Formula  Space group  Case  Method  ΔE vs. the undeformed cell [meV per atom]  Half-trace of the in-plane stress tensor (compression negative) [GPa]
Ba2ZrPbO6  P4/mmm  -3% biaxial strain in the (001) plane  PET-OMAD-S+D3(BJ) (machine-learned potential)  28.49  -10.92